Computed values

Q: What does DFT (PBEsol) give for the (11-20) surface of Ba4N2HBr [R-3m] (4.0 Å film)?
A: The computed band gap is 1.14 eV.